Computed values

monoclinic zirconium oxide (space group P21/c), substitutional manganese impurity at the zirconium site, net charge +1, spin quantum number 2, approx. C1 local symmetry
functional: PBEsol on HSE06 geometries
net spin on all the Mn atoms: 2.74 electrons
net spin on all the O atoms: 1.25 electrons
net spin on all the Zr atoms: 0.01 electrons